r2SCAN+rVV10 gives the reaction RuCpEt(CO)2 → Ru(C5H5)(CO)2* + Et* (RuCpEt(CO)2 = dicarbonyl(cyclopentadienyl)(ethyl)ruthenium) on bare Cu(111) (0.88 nm² cell) (remark: the saddle may be that of another motion) a zero-point correction to the TS energy referenced to the separated reactants of -0.11 eV.

optB88-vdW//r2SCAN+rVV10 gives the reaction Si-H* + Hf(MeCp)2Me(OMe) → Si-Hf(MeCp)2(OMe)* + CH4 (Hf(MeCp)2Me(OMe) = methoxo(methyl)bis(methylcyclopentadienyl)hafnium) on fully H-covered 4H-SiC(0001) with one adatom on each top Si site (0.98 nm² cell) (remark: r2SCAN+rVV10 missed its lab check on barriers; a lower path may exist; on the hexagonally stacked one of this polytype's two terraces) a barrier height measured from the adsorbed state of 2.25 eV and an apparent barrier (transition state vs. separated reactants) of 1.39 eV.